DFT results

compound; system; functional; remark; result
the gas-phase dissociation SnBr3I⁻ → SnBr2I⁻ + Br; -; ωB97M-V//ωB97X-D3(BJ); not checked against measurements; dissociation energy D_0 1.53 eV
MeSO3H adsorbed on amorphous Si3N4 with 4.3 NH2 and 4.3 NH per nm²; coverage 0.86 per nm², reacted: split into CH3SO3 (on Si) and H (on N), 1 O-H bond opened; r2SCAN+rVV10; "not checked against measurements; one small patch, and a learned potential made the glass; the surface is metastable, as it has a lower form; other products may be lower"; reactive chemisorption energy, gas-phase reference (negative = exothermic) -2.02 eV
InGaZnO4 in the amorphous phase; "O atom (bonded to 2 In and 1 Ga; 3.92 Å from the defect) at an O vacancy holding two H (charge +2; as one H on metal and a hydroxyl; the missing O was bonded to 2 In, 1 Ga and 1 Zn; nearest metals Ga at 2.0 Å, In at 2.2 Å, Zn at 2.5 Å, In at 2.5 Å and Zn at 3.2 Å)"; LAK on r2SCAN geometries; "such values missed their lab check; a learned potential made the glass"; ¹⁷O quadrupole coupling constant (C_Q) 3.65 MHz
amorphous phase of In-Ga-Zn-O with 5:1:3 cation stoichiometry; "O atom (bonded to 3 In and 1 Ga; 3.21 Å from the defect) at interstitial H (charge +1; as a hydroxyl; nearest metals Zn at 2.4 Å, In at 2.7 Å, In at 2.9 Å, In at 2.9 Å and In at 2.9 Å)"; r2SCAN; "such values missed their lab check; a learned potential made the glass; includes a lasting rearrangement of the glass"; "¹⁷O quadrupole coupling constant (C_Q) -3.03 MHz; asymmetry η_Q of the quadrupole coupling tensor 0.88"
the reaction NiCl* → Ni* + Cl* on Ni/Si-terminated NiSi(111); -; harmonic transition-state theory on RPBE//rev-vdW-DF2; "the saddle has no imaginary mode on a rigid slab; the surface itself rearranges; the barrier may be too low, as DFT didn't follow the whole path"; "decadic logarithm of the forward rate coefficient in s⁻¹ at 200 °C 6.5; decadic logarithm of the forward rate coefficient in s⁻¹ at 300 °C 7.5; decadic logarithm of the forward rate coefficient in s⁻¹ at 400 °C 8.3; common logarithm of the rate constant of the back reaction in s⁻¹ per site, at 300 °C and unit coverages 5.6"
clean Mo(110); C atom (bonded to H, O and C, and to 2 Mo of the surface) of intact adsorbed MeCHO, adsorbed at an areal density of 0.89/nm²; r2SCAN on r2SCAN+rVV10 geometries; -; "Q_Bader of C (ground state) 0.06 e; Bader charge of C with the core hole (hole charge included) -0.68 e; ΔN_Bader of the adsorbate (core-hole state minus ground state, overestimates charge transfer) 0.71"
clean RuAl(110) surface; "W atom (in Cl4W; bonded to 4 Cl, and to 2 Ru and 2 Al of the surface) of reacted WCl6 (split into Cl4W (on Al and Ru) and 2 × Cl (on Al and Ru)), adsorbed at an areal density of 1.00/nm²"; r2SCAN+rVV10; other products may be lower; height z (z = 0 at the top heavy atom of the adsorbate-free surface) 2.2 Å
the reaction SiFN(CH3)2* → SiN(CH3)2* + F* on Si-terminated tetragonal MoSi2(112); -; harmonic transition-state theory on optB88-vdW//rev-vdW-DF2; "the same calculation in rev-vdW-DF2 missed its lab check on barriers; the surface itself rearranges"; "decadic logarithm of the forward rate coefficient in s⁻¹ at 200 °C 3.7; decadic logarithm of the forward rate coefficient in s⁻¹ at 300 °C 5.5; decadic logarithm of the forward rate coefficient in s⁻¹ at 400 °C 6.8"
the gas-phase addition MoO2F2 + SiH4 → MoH(O)(SiH3O)F2; -; transition-state theory with Eckart tunneling on PBE0-D3(BJ)//ωB97X-D3(BJ); "not checked against measurements; may be far slower at low pressure"; "log10(k_∞/cm³ molecule⁻¹ s⁻¹) at 100 °C -22.9; log10(k_∞/cm³ molecule⁻¹ s⁻¹) at 200 °C -20.8; log10(k_∞/cm³ molecule⁻¹ s⁻¹) at 300 °C -19.5; log10(k_∞/cm³ molecule⁻¹ s⁻¹) at 400 °C -18.5"
gas-phase dissociative ionization e⁻ + GeEt4 → GeEt3⁺ + C2H5 + 2 e⁻; -; r2SCAN-D4//ωB97X-D3(BJ); not checked against measurements; thermodynamic threshold energy at 0 K 9.08 eV
dissociation of adsorbed Si3H8 into adsorbed SiH3SiH2SiH2 and an adsorbed H atom on Ni-terminated δ-Ni2Si(100) (axes b < a < c); -; rev-vdW-DF2; "this method missed its lab check; the barrier may be too low, as DFT didn't follow the whole path; it probably has a faster way to split"; transition-state energy relative to the gas-phase reactant -3.47 eV
diamond (C); point defect Pt_C, q = +2, defect density 1×10²⁰ cm⁻³, without phonon-carrier scattering; HSE06 (partly with r2SCAN force constants) + T-matrix and Boltzmann transport; "the same calculation in r2SCAN missed its lab check on dopants that give free carriers; from a small supercell, whose images affect the defect strongly"; "phonon thermal conductivity at room temperature with mean free paths limited to 20 nm by boundary scattering 64.8 W/m·K; phonon thermal conductivity at room temperature with mean free paths limited to 100 nm by boundary scattering 182 W/m·K; phonon thermal conductivity at room temperature with mean free paths limited to 1000 nm by boundary scattering 360 W/m·K"
reaction Co(Me-amd)2* + H* → Co(Me-amd)* + HMe-amd* on Al/Co-terminated CoAl(110); HMe-amd: N,N'-dimethylacetamidine, Me-amd: N,N'-dimethylacetamidinate; harmonic transition-state theory on r2SCAN+rVV10//rev-vdW-DF2; "the same calculation in rev-vdW-DF2 missed its lab check on barriers; the energy of spin polarization is rev-vdW-DF2's; the saddle has no imaginary mode on a rigid slab; the program warned about an electronic state; may be too high, as its change with spin is borrowed; the saddle is only one stage's, and another may be higher; DFT didn't follow the whole path; the slab's lower magnetic state isn't used"; common logarithm of the rate constant of the back reaction in s⁻¹ per site, at 300 °C and unit coverages -1.3
gaseous PbMe; name: methyllead; B2GP-PLYP-D3(BJ)//ωB97X-D3(BJ); not checked against measurements; "vertical ionization potential 6.74 eV; adiabatic ionisation energy 6.73 eV; vertical electron affinity (VEA) 0.56 eV; adiabatic electron affinity 0.60 eV; anion VDE 0.62 eV"
bcc Mo(110) / one sheet of 2H-MoS2 / bcc Mo(110) junction; bottom→top, matched at 6:5:6 surface cells, ≤ 1.5% strain, relative twists 19° then 19° between adjacent close-packed rows, zigzag edge direction of the sheet; r2SCAN+rVV10; an idealized interface; "interlayer spacing (between the 2H-MoS2 and the upper Mo) 2.20 Å; shortest S-Mo distance (between the 2H-MoS2 and the upper Mo) 2.41 Å; shortest Mo-Mo distance (between the 2H-MoS2 and the upper Mo) 3.67 Å"
the gas-phase dissociative ionization e⁻ + Mo(CO)5 → Mo(CO)4 + CO⁺ + 2 e⁻; -; B2GP-PLYP-D3(BJ)//ωB97X-D3(BJ); not checked against measurements; thermodynamic threshold energy at 0 K 15.70 eV